compound	space group	case	method	result	measured
Sc2O3	C2/m	-	GGA-PBE	theoretical smallest valence-to-conduction band gap at the same k-point 4.439 eV	Sc2O3 (cubic, Ia-3): band gap = 6.0 eV
ordered Sn₀.₅Ge₀.₅	Imm2	+1% biaxial strain parallel to (001), zero out-of-plane strain	GFN1-xTB (tight binding)	E_strained − E_unstrained 2.593 meV per atom; average in-plane stress (tensile positive) 1.411 GPa	-